Calculated properties

rhombohedral LiSn₂As₂ (lithium tin arsenide) (space group R3̄m), (112̄0) slab, 6.0 Å film | GGA-PBEsol | DOS within ~0.2 eV of EF: 0.248 states/eV per atom